Computed values

Ba3Ir2O7 [I4/mmm, No. 139] was studied in r2SCAN+DMFT at 600 K, where its magnetic ions' share of the states at the poorer edge of the gap by DMFT, taken as 0 if there is no gap or a wide band sets it equals 0.00 %.
The (331) surface of PdCdSb [F-43m] was studied in r2SCAN, where its surface energy equals 0.79 J/m2.
Tl2MoF5 [C2/c] was studied in r2SCAN+U, where its largest atomic moment equals 1.73 μB, its magnetisation equals 0.00 T and its lead of parallel spins over the best other order equals -4 meV per magnetic atom.
Within r2SCAN+D4, a C6O3N6(0001) slab [P63/m, No. 176] is found to have a surface energy of 0.09 J/m2.
Within r2SCAN, FeB-type ZrGe is found to have a formation energy of -0.88 eV/atom.
The (001) surface of KIrAs [P4/nmm] was studied in r2SCAN+rVV10, where its work function equals 2.58 eV.
Fe3Zn5 [Cmmm, No. 65] was studied in r2SCAN, where its largest atomic moment equals 2.69 μB, its magnetisation equals 0.83 T, its size of the spin polarisation at Fermi level equals 12 % and its lead of parallel spins over the best other order equals 33 meV per magnetic atom.
Within r2SCAN, Cu2HgSiSeS3 [Cm, No. 8] is found to have a shear modulus of 29 GPa and a Young's modulus of 76.9 GPa.
Within rev-vdW-DF2, Ge5Te6 [R-3m, No. 166] is found to have a calculated band gap of 0.00 eV.
chalcopyrite CuAlTe2 was studied in r2SCAN+rVV10, where its shear modulus equals 27 GPa and its Young's modulus equals 70 GPa.
Heusler Co2ZnGe was studied in r2SCAN, where its largest atomic moment equals 0.76 μB, its magnetisation equals 0.00 T, its size of the spin polarisation at Fermi level equals 0.00 % and its lead of parallel spins over the best other order equals -34 meV per magnetic atom.
Cu7V6O19 [P-1, No. 2] was studied in r2SCAN+U, where its magnetic moment equals 0.00 μB/atom.
SnVO4 [Cmmm] was studied in G0W0@HSE06, where its least direct gap within one spin by G0W0 from HSE06 equals 2.93 eV, its splitting of the conduction edge between the spins by G0W0 from HSE06 equals 0.57 eV, its band gap by G0W0 from HSE06 equals 2.83 eV and its splitting of the valence edge between the spins by G0W0 from HSE06 equals 0.81 eV.
a CaCdZn2Te4(103) slab [I-42m, No. 121] was studied in r2SCAN+rVV10, where its surface energy equals 0.42 J/m2.
Within r2SCAN+rVV10, ordered In0.75Ga0.25Sb [I-42m, No. 121] is found to have a volume of 33.0 Å³/atom.
Within r2SCAN+rVV10, Cs2PbCl6 [Fm-3m] is found to have a calculated band gap of 1.59 eV.
C2H7B7P2ICl [P21/c, No. 14] was studied in r2SCAN, where its formation energy equals -0.15 eV/atom.
Within r2SCAN, the (11-20) surface of YCo3Ni2 [P6/mmm] is found to have a surface energy of 2.01 J/m2.
Within HSE06, CsSn2(AsO4)3 [R-3c, No. 167] is found to have a calculated band gap of 4.25 eV.
Cu2ZnSnTe2Se2 [C2, No. 5] was studied in HSEsol, where its formation energy equals -0.41 eV/atom.
Within RPBE, MoZn7 [Fm-3m, No. 225] (compare: mixture) is found to have a volume in RPBE of 15.40 Å³ per atom and a formation energy in RPBE of -0.005 eV per atom.
Cu(IO3)2 [P21/m] was studied in r2SCAN+rVV10, where its volume equals 14.1 Å³/atom.
Within r2SCAN, rock-salt ThC (spin-restricted) is found to have a density of 10.51 g/cm³, a cohesive energy of 7.19 eV/atom and a states at Fermi level of 0.395 per eV per atom. In the lab, ThC (Fm-3m) shows a cohesive energy of 1435 kJ/mol (heats of formation). In the lab, ThC (cubic, Fm-3m) shows a density of 10.6 g/cm³ (298 K).
Within AFQMC on cohesion (against r2SCAN), BeIn2S4 [I-42m, No. 121] is found to have a correction by AFQMC to the cohesive energy of 0.09 eV per atom.
CoTeO3 [Pbca] was studied in r2SCAN, where its volume equals 14.2 Å³/atom.
Within AFQMC on the volume (with the RPA's size correction), Sc2Ti2O7 [C2/m] is found to have a bulk modulus by AFQMC of 136.1 GPa, a volume by AFQMC of 13.02 Å³ per atom and a correction by AFQMC to the volume of -0.5 %.
RuSi2 [Cmce, No. 64] was studied in HSE06, where its calculated least direct gap equals 1.14 eV and its calculated band gap with spin-orbit coupling equals 1.12 eV.
BaSrNBr [R3m] was studied in r2SCAN, where its calculated band gap equals 1.86 eV.
a Hf6FeGa2(10-10) slab [P-62m, No. 189] was studied in r2SCAN, where its surface energy equals 1.86 J/m2.
Within r2SCAN, ScPd2Si2 [I4/mmm, No. 139] is found to have a volume of 16.0 Å³/atom.
Ca3Mo2O7 [Cc, No. 9] was studied in r2SCAN+U, where its gain of the lowest order found, collinear or not, over the try's own equals 0.0 meV per magnetic atom, its gain of a non-collinear order with the crystal held equals 0.0 meV per magnetic atom, its gain of a non-collinear order over the lowest collinear one equals 0.0 meV per magnetic atom, its gain of a non-coplanar order over the lowest flat or collinear one equals 0.0 meV per magnetic atom, its lead of the lowest order, collinear or not, over parallel spins equals 39.1 meV per magnetic atom and its magnetisation with spins free to turn equals 0.00 T.
Within revTPSS, Mn5B6 [Cmmm, No. 65] is found to have a volume of 7.9 Å³/atom.